Relaxed structures from a DFT study of Si on As's site at the As core of the 30° Shockley partial in AlAs (F-43m)

They can include metastable forms and reference structures, such as a clean host or a free molecule. Learned potentials proposed many of the starting structures, and made any amorphous part.

The defect in the dipole's cell (Al288As287Si, net moment 1 μB), relaxed in r2SCAN:
576
Lattice="21.4726 -19.6914 0.9582 20.3661 19.6914 -0.876 0 0 16.0645" pbc="T T T"
As 12.513 9.417 -0.376
Al 14.848 10.228 -0.257
Al 28.768 10.243 -0.313
As 17.217 6.142 -0.205
As 24.184 6.133 -0.172
Al 19.539 6.952 -0.171
Al 26.493 6.953 -0.227
As 19.514 9.41 -0.187
As 26.465 9.405 -0.233
Al 21.834 10.226 -0.182
As 14.876 12.695 -0.235
Al 17.211 13.508 -0.159
Al 24.152 13.506 -0.179
As 21.944 2.855 -0.089
Al 17.278 3.685 -0.137
Al 24.25 3.678 -0.112
As 21.837 12.684 -0.148
As 17.275 15.971 -0.073
As 24.18 15.962 -0.103
Al 15.23 0.41 0.048
Al 22.066 0.4 0.036
Al 19.611 16.806 -0.048
As 12.995 -0.455 0.125
Al 26.906 -2.866 0.232
Al 12.998 -2.911 0.283
As 29.34 -6.955 0.386
As 31.689 -3.603 0.378
Al 10.747 -6.297 0.468
Al 31.668 -6.094 0.477
As 10.773 -3.901 0.467
As 8.403 -7.013 0.591
Al 6.118 -2.885 0.698
Al 34.046 -2.838 0.816
As 6.141 -0.417 0.848
Al 3.913 0.44 0.957
As 41.269 -0.421 1.055
Al 38.974 0.414 1.112
As 34.224 -0.384 1.199
As 4.234 2.887 1.205
Al 6.599 3.686 1.27
As 6.652 6.15 1.377
Al 34.56 3.764 1.47
As 34.588 6.206 1.508
Al 9.001 6.929 1.55
Al 11.345 10.258 1.609
As 9.579 -0.61 1.718
As 11.435 2.806 1.656
As 32.249 3.029 1.651
As 13.704 6.134 1.707
Al 29.951 7.014 1.658
As 29.94 9.454 1.676
Al 13.751 3.669 1.779
Al 27.712 3.692 1.837
As 20.707 6.135 1.845
As 27.661 6.148 1.775
Al 16.033 6.951 1.788
Al 23.022 6.952 1.836
As 16.021 9.414 1.764
As 22.994 9.408 1.823
Al 18.349 10.228 1.818
Al 25.308 10.226 1.783
As 25.303 12.679 1.812
As 18.458 2.862 1.894
As 25.416 2.859 1.901
Al 20.772 3.678 1.908
As 18.365 12.69 1.851
Al 20.69 13.51 1.869
Al 23.065 16.805 1.928
As 23.256 -0.422 2.046
As 30.103 -0.427 1.972
Al 25.556 0.405 2.017
As 20.741 15.97 1.953
As 16.315 -0.414 2.108
Al 11.756 0.377 2.052
Al 18.611 0.409 2.061
As 18.759 -16.816 2.199
Al 21.079 -15.986 2.163
As 21.145 -13.525 2.243
As 21.08 -3.691 2.183
Al 16.433 -2.87 2.213
Al 23.395 -2.877 2.188
Al 32.245 0.671 2.232
Al 16.533 -12.682 2.303
Al 23.471 -12.708 2.253
As 16.533 -10.231 2.329
As 23.492 -10.246 2.282
Al 18.847 -9.417 2.284
Al 25.82 -9.433 2.326
As 18.823 -6.962 2.268
As 25.812 -6.97 2.299
Al 21.139 -6.148 2.252
As 14.138 -3.705 2.307
As 28.1 -3.689 2.279
Al 30.425 -2.849 2.323
Al 14.179 -6.159 2.35
Al 28.14 -6.152 2.37
Al 9.575 -2.978 2.387
As 30.495 -10.28 2.469
Al 11.896 -9.448 2.464
As 11.883 -7.007 2.498
As 32.839 -6.95 2.515
Al 7.246 -6.192 2.609
Al 35.183 -6.167 2.722
As 7.264 -3.747 2.662
Al 7.527 0.395 2.726
As 35.24 -3.701 2.805
Al 37.597 -2.891 2.901
As 2.831 -0.422 2.973
Al 0.546 0.42 3.027
As 37.819 -0.434 3.102
Al 35.534 0.388 3.185
As 7.815 2.818 3.264
As 35.674 2.862 3.434
Al 33.435 7.003 3.538
Al 10.184 3.582 3.593
As 10.18 6.071 3.589
As 12.512 9.413 3.641
Al 31.125 3.838 3.68
As 31.103 6.263 3.664
Al 12.508 6.933 3.692
Al 28.78 10.251 3.699
As 14.942 2.854 3.829
As 28.879 2.868 3.836
As 17.21 6.133 3.812
As 24.191 6.138 3.842
Al 19.535 6.949 3.845
Al 26.499 6.965 3.787
As 19.515 9.409 3.828
As 26.472 9.419 3.781
Al 14.846 10.229 3.761
Al 21.836 10.229 3.834
As 14.868 12.698 3.785
Al 24.167 13.514 3.835
As 21.948 2.858 3.925
Al 17.27 3.673 3.882
Al 24.252 3.681 3.902
As 21.848 12.69 3.866
Al 17.203 13.507 3.861
As 24.221 15.977 3.909
Al 22.097 0.404 4.045
Al 28.972 0.397 3.994
As 17.259 15.969 3.953
Al 19.593 16.802 3.972
As 19.802 -0.418 4.062
As 26.685 -0.425 4.06
Al 15.082 0.404 4.08
As 22.22 -16.81 4.167
Al 17.613 -15.987 4.223
Al 24.555 -15.984 4.176
As 17.61 -3.695 4.215
As 24.575 -3.698 4.218
Al 19.913 -2.873 4.184
As 12.754 -0.429 4.19
As 17.671 -13.525 4.296
As 24.627 -13.523 4.265
Al 19.989 -12.703 4.259
Al 26.962 -12.709 4.331
As 20.003 -10.242 4.29
As 26.994 -10.242 4.349
Al 22.324 -9.427 4.287
As 15.356 -6.973 4.341
As 22.307 -6.967 4.268
Al 24.63 -6.156 4.294
Al 17.663 -6.15 4.279
Al 12.956 -2.881 4.302
Al 26.895 -2.874 4.254
As 13.072 -10.252 4.44
Al 15.377 -9.423 4.35
As 29.342 -6.952 4.402
As 31.702 -3.602 4.392
Al 29.33 -9.431 4.453
Al 10.693 -6.141 4.486
Al 31.672 -6.095 4.491
As 10.644 -3.658 4.495
As 8.397 -6.991 4.606
Al 6.182 -2.894 4.713
Al 34.076 -2.868 4.813
As 6.433 -0.428 4.812
Al 4.098 0.41 4.939
Al 32.25 0.671 4.962
As 41.208 -0.424 5.089
As 34.395 -0.44 5.209
Al 38.92 0.417 5.154
As 4.266 2.87 5.211
Al 6.619 3.67 5.266
As 6.662 6.138 5.378
Al 34.578 3.762 5.464
As 34.595 6.204 5.525
Al 9.005 6.928 5.561
Al 11.345 10.259 5.624
As 11.393 2.785 5.701
As 32.28 3.005 5.651
As 13.693 6.117 5.728
Al 29.947 7.022 5.691
As 29.938 9.461 5.697
Al 13.736 3.647 5.807
Al 27.705 3.697 5.829
As 27.657 6.153 5.789
Al 16.027 6.941 5.805
Al 23.023 6.95 5.849
As 16.018 9.406 5.778
As 22.992 9.405 5.838
Al 18.347 10.223 5.833
Al 25.306 10.22 5.8
As 25.296 12.672 5.834
As 18.462 2.861 5.906
As 25.411 2.861 5.916
Al 20.776 3.677 5.922
As 20.708 6.134 5.859
As 18.367 12.685 5.864
Al 20.692 13.509 5.881
Al 23.07 16.809 5.932
As 30.262 -0.374 5.986
Al 18.623 0.408 6.043
As 20.747 15.97 5.959
As 16.33 -0.422 6.059
As 23.241 -0.424 6.078
Al 25.534 0.406 6.054
As 18.747 -16.814 6.219
Al 21.069 -15.983 6.183
As 21.079 -3.692 6.207
Al 16.439 -2.877 6.211
Al 23.392 -2.878 6.209
As 21.14 -13.523 6.261
Al 16.537 -12.682 6.319
Al 23.465 -12.7 6.271
As 23.492 -10.239 6.299
Al 18.848 -9.418 6.304
Al 25.821 -9.426 6.346
As 18.823 -6.962 6.291
As 25.819 -6.961 6.316
Al 21.138 -6.149 6.272
As 14.143 -3.715 6.286
As 28.12 -3.671 6.291
Al 30.448 -2.814 6.33
Al 11.66 0.383 6.269
As 16.534 -10.23 6.352
Al 11.896 -9.45 6.447
As 11.885 -7.008 6.441
Al 14.187 -6.169 6.35
Al 28.149 -6.14 6.386
As 30.496 -10.281 6.483
As 32.836 -6.949 6.533
Al 7.239 -6.213 6.638
Al 9.543 -3.013 6.628
Al 35.179 -6.162 6.747
As 7.233 -3.769 6.718
As 35.225 -3.693 6.844
Al 37.58 -2.881 6.927
As 2.868 -0.414 6.915
Al 0.573 0.42 6.995
Al 7.367 0.434 6.955
As 37.75 -0.418 7.152
As 9.541 -0.608 7.26
Al 35.459 0.451 7.268
As 7.779 2.856 7.302
As 35.663 2.9 7.463
Al 10.167 3.601 7.636
As 10.172 6.084 7.608
Al 33.429 7.009 7.551
Al 31.114 3.762 7.674
As 31.115 6.209 7.671
Al 12.506 6.936 7.71
As 12.512 9.415 7.656
Al 28.77 10.241 7.719
As 14.965 2.857 7.844
As 28.852 2.889 7.844
As 17.216 6.141 7.827
Al 26.493 6.954 7.805
As 19.513 9.41 7.845
As 26.465 9.407 7.799
Al 14.848 10.226 7.775
As 14.875 12.693 7.797
As 21.945 2.856 7.943
Al 17.282 3.684 7.895
Al 24.251 3.679 7.92
As 24.185 6.134 7.86
Al 19.539 6.951 7.861
Al 21.834 10.225 7.851
As 21.836 12.683 7.884
Al 17.21 13.507 7.873
Al 24.152 13.502 7.855
As 24.173 15.959 7.929
Al 29.033 0.447 7.951
As 17.274 15.97 7.958
Al 19.61 16.805 7.983
As 19.763 -0.416 8.084
As 26.739 -0.413 8.055
Al 15.237 0.412 8.075
Al 22.068 0.4 8.068
As 22.23 -16.811 8.173
Al 17.614 -15.981 8.246
Al 24.566 -15.988 8.182
As 17.592 -3.69 8.234
As 24.585 -3.69 8.233
Al 19.9 -2.871 8.201
As 12.992 -0.462 8.161
As 17.672 -13.521 8.315
As 24.63 -13.526 8.272
Al 19.989 -12.7 8.278
Al 26.968 -12.723 8.34
As 20.006 -10.241 8.307
Al 22.326 -9.424 8.305
As 22.312 -6.965 8.285
Al 24.635 -6.15 8.309
Al 17.652 -6.146 8.297
Al 13.017 -2.925 8.314
Al 26.906 -2.866 8.264
As 26.996 -10.253 8.362
Al 15.367 -9.42 8.367
As 15.34 -6.966 8.361
As 29.34 -6.955 8.418
As 31.689 -3.604 8.41
As 13.052 -10.233 8.454
Al 29.329 -9.435 8.467
Al 10.748 -6.306 8.496
Al 31.668 -6.095 8.509
As 10.78 -3.897 8.501
As 8.403 -7.012 8.625
Al 6.109 -2.9 8.743
Al 34.045 -2.838 8.848
As 6.152 -0.428 8.881
Al 3.912 0.44 8.988
As 41.265 -0.422 9.084
Al 38.971 0.415 9.143
As 34.223 -0.384 9.232
As 4.238 2.885 9.238
Al 6.604 3.679 9.31
As 6.654 6.144 9.406
Al 34.559 3.764 9.503
As 34.588 6.206 9.541
Al 9 6.931 9.586
Al 11.345 10.258 9.641
As 11.438 2.814 9.697
As 32.248 3.029 9.683
As 13.705 6.136 9.741
Al 29.951 7.013 9.69
As 29.94 9.454 9.708
As 9.597 -0.619 9.794
Al 13.76 3.673 9.818
As 27.661 6.148 9.807
Al 16.035 6.952 9.822
As 16.021 9.414 9.796
Al 25.307 10.224 9.816
As 25.301 12.677 9.846
As 18.459 2.862 9.926
As 25.416 2.859 9.933
Al 20.773 3.677 9.939
Al 27.712 3.692 9.869
As 20.707 6.134 9.877
Al 23.022 6.951 9.868
As 22.993 9.407 9.855
Al 18.349 10.228 9.85
As 18.364 12.689 9.883
Al 20.689 13.509 9.902
As 30.102 -0.427 10.004
Al 25.557 0.405 10.05
As 20.739 15.97 9.984
Al 23.062 16.805 9.966
As 16.309 -0.414 10.138
As 23.257 -0.422 10.079
Al 11.791 0.396 10.098
Al 18.608 0.408 10.091
As 18.759 -16.816 10.231
Al 21.078 -15.985 10.195
As 21.08 -3.691 10.217
Al 16.436 -2.87 10.244
Al 23.395 -2.876 10.221
As 21.144 -13.525 10.276
Al 16.533 -12.683 10.336
Al 23.47 -12.708 10.286
As 23.492 -10.246 10.315
Al 18.847 -9.418 10.317
As 18.823 -6.962 10.302
As 25.812 -6.97 10.331
Al 21.139 -6.148 10.285
As 14.141 -3.705 10.343
As 28.1 -3.689 10.311
Al 32.244 0.671 10.266
As 16.533 -10.231 10.363
Al 25.82 -9.433 10.359
Al 14.181 -6.162 10.382
Al 28.14 -6.152 10.402
Al 9.574 -3.022 10.438
Al 30.425 -2.849 10.355
As 30.494 -10.279 10.5
Al 11.897 -9.449 10.493
As 11.884 -7.008 10.525
As 32.839 -6.95 10.547
Al 7.244 -6.201 10.647
As 7.256 -3.753 10.702
Al 35.183 -6.167 10.754
As 35.24 -3.702 10.837
Al 7.495 0.406 10.781
Al 37.597 -2.891 10.933
As 2.828 -0.422 10.999
As 37.818 -0.434 11.134
Al 0.543 0.42 11.053
Al 35.533 0.388 11.217
As 7.823 2.822 11.303
As 35.674 2.862 11.467
Al 10.199 3.59 11.649
As 10.18 6.078 11.621
Al 33.435 7.005 11.57
Al 31.125 3.838 11.712
As 31.103 6.263 11.696
Al 12.51 6.937 11.728
As 12.513 9.416 11.673
Al 28.78 10.25 11.732
As 17.212 6.134 11.845
Al 26.498 6.964 11.819
As 26.471 9.417 11.814
Al 14.847 10.231 11.793
As 14.869 12.699 11.817
As 14.946 2.857 11.864
As 28.878 2.867 11.868
Al 17.272 3.674 11.915
Al 24.251 3.681 11.934
As 24.19 6.137 11.874
Al 19.535 6.949 11.878
As 19.515 9.409 11.86
Al 21.836 10.229 11.867
As 21.847 12.689 11.898
Al 17.204 13.508 11.894
Al 24.166 13.513 11.872
As 24.219 15.975 11.942
Al 28.972 0.397 12.027
As 21.947 2.858 11.957
As 17.259 15.97 11.985
Al 19.593 16.803 12.005
As 19.798 -0.418 12.093
As 26.685 -0.425 12.092
Al 15.075 0.405 12.112
Al 22.094 0.404 12.077
As 22.22 -16.81 12.197
Al 24.556 -15.985 12.212
As 17.607 -3.694 12.25
Al 19.911 -2.873 12.216
As 12.751 -0.42 12.233
Al 17.613 -15.986 12.255
As 17.671 -13.525 12.329
As 24.627 -13.523 12.296
Al 19.988 -12.702 12.292
As 20.002 -10.242 12.323
Al 22.324 -9.426 12.32
As 22.307 -6.967 12.301
Al 24.63 -6.156 12.326
Al 17.661 -6.148 12.312
As 24.575 -3.698 12.251
Al 12.945 -2.875 12.332
Al 26.895 -2.874 12.287
Al 26.963 -12.71 12.362
As 26.994 -10.243 12.379
Al 15.376 -9.422 12.383
As 15.354 -6.972 12.375
As 29.343 -6.951 12.434
As 31.702 -3.602 12.424
As 13.071 -10.25 12.472
Al 29.33 -9.431 12.485
Al 10.693 -6.143 12.517
Al 31.673 -6.095 12.524
As 10.646 -3.672 12.537
As 8.397 -6.995 12.641
Al 6.182 -2.893 12.763
Al 34.076 -2.868 12.846
As 6.412 -0.428 12.848
Al 4.091 0.411 12.968
Al 32.251 0.672 12.994
As 41.209 -0.424 13.119
As 34.396 -0.44 13.242
Al 38.921 0.417 13.185
As 4.264 2.87 13.243
Al 6.618 3.671 13.311
As 6.662 6.141 13.407
Al 34.577 3.763 13.497
As 34.594 6.205 13.558
Al 9.006 6.929 13.597
As 11.413 2.799 13.726
As 32.28 3.006 13.684
Al 29.946 7.022 13.724
As 29.937 9.46 13.73
Al 11.346 10.261 13.658
Al 13.735 3.66 13.839
As 13.7 6.128 13.761
As 27.657 6.152 13.821
Al 16.031 6.948 13.838
As 16.021 9.411 13.81
Al 25.303 10.217 13.833
As 18.462 2.861 13.94
As 25.411 2.86 13.948
Al 27.705 3.697 13.862
As 20.707 6.133 13.892
Al 23.022 6.948 13.882
As 22.99 9.403 13.871
Al 18.349 10.226 13.865
As 18.368 12.687 13.896
As 25.293 12.667 13.867
Al 20.693 13.51 13.914
As 30.262 -0.373 14.018
Al 20.775 3.677 13.955
As 20.748 15.971 13.991
Al 23.071 16.81 13.967
As 16.325 -0.419 14.091
As 23.239 -0.424 14.11
Al 18.617 0.407 14.074
Al 25.532 0.405 14.086
Al 21.069 -15.983 14.215
As 21.077 -3.692 14.239
Al 16.429 -2.874 14.244
Al 23.391 -2.878 14.241
As 18.747 -16.814 14.25
As 21.141 -13.523 14.293
Al 23.466 -12.7 14.303
As 23.492 -10.239 14.33
Al 18.847 -9.417 14.336
As 18.821 -6.961 14.323
As 25.819 -6.962 14.348
Al 21.137 -6.149 14.304
As 14.134 -3.709 14.319
As 28.12 -3.671 14.324
Al 11.586 0.371 14.31
Al 16.536 -12.681 14.352
As 16.533 -10.229 14.384
Al 25.822 -9.427 14.377
Al 14.181 -6.161 14.382
Al 28.149 -6.14 14.418
Al 30.448 -2.814 14.362
As 30.496 -10.28 14.515
Al 11.895 -9.448 14.479
As 11.882 -7.008 14.475
As 32.837 -6.948 14.565
Al 7.234 -6.208 14.672
Al 9.545 -2.938 14.667
Al 35.179 -6.161 14.779
As 7.245 -3.777 14.751
As 35.226 -3.692 14.876
As 2.865 -0.414 14.948
Al 37.581 -2.88 14.959
Al 0.573 0.419 15.026
Al 7.418 0.415 14.989
As 37.752 -0.417 15.185
Si 9.549 -0.591 15.291
Al 35.461 0.451 15.3
As 7.767 2.865 15.339
As 35.664 2.901 15.495
As 10.173 6.081 15.64
Al 33.428 7.011 15.584
Al 10.158 3.591 15.653
Al 31.114 3.763 15.706
As 31.115 6.209 15.704
Al 12.503 6.938 15.741
As 14.965 2.857 15.874
As 28.852 2.889 15.876
Al 29.033 0.447 15.983
As 19.76 -0.416 16.116
As 26.739 -0.413 16.087
As 22.228 -16.811 16.205
Al 24.565 -15.987 16.214
Al 19.896 -2.871 16.233
Al 17.614 -15.981 16.278
As 17.673 -13.521 16.347
As 24.631 -13.525 16.304
Al 19.99 -12.701 16.31
As 20.006 -10.241 16.339
Al 22.327 -9.425 16.337
As 22.312 -6.965 16.317
Al 24.635 -6.151 16.341
Al 17.648 -6.144 16.329
As 17.588 -3.688 16.266
As 24.585 -3.691 16.265
Al 26.97 -12.722 16.371
As 26.996 -10.251 16.394
Al 15.365 -9.417 16.4
As 15.337 -6.963 16.393
As 13.05 -10.23 16.488
Al 29.33 -9.435 16.5
